1. W<sub>2</sub>S<sub>3</sub>Se, 2D sheet, uniaxial strain of +1% in the sheet plane, transverse to the shortest primitive vector: PBEsol resulting in-plane strain in the transverse direction -0.189 %
2. LiMnSbO4 (space group P4322): PBE+U maximum local spin moment 4.580 Bohr magnetons
3. Bi3MnWO9 (space group P21): PBE+U magnetization M 0.29 μB/atom
4. Tl<sub>3</sub>CdNa<sub>4</sub> (space group No. 115), -3% biaxial (100) strain at constant perpendicular cell length: PBE electronic density of states near the Fermi level (within about 0.2 eV) 0.261 states/eV per atom, E<sub>strain</sub> 8.069 meV per atom, average in-plane stress (tensile positive) -1.711 GPa